Simulation summary

[r2SCAN] rhombohedral CaSb₂Te₄(0001) surface (space group R3̄m): E_vac − E_VBM = 5.3 eV